First-principles data

When Cs2BaSnO4 (#82) is calculated with r2SCAN+rVV10, the me* (DOS) is 0.42 m_0, the CB effective density of states at room temperature is 6.8e+18 cm^-3, the energy separation to the next conduction band is 2.09 eV, the effective mass (holes) is 3.9 m_0, the density of states effective mass of holes is 14 m_0 and the valence band effective density of states Nv at room temperature is 1.3e+21 cm^-3.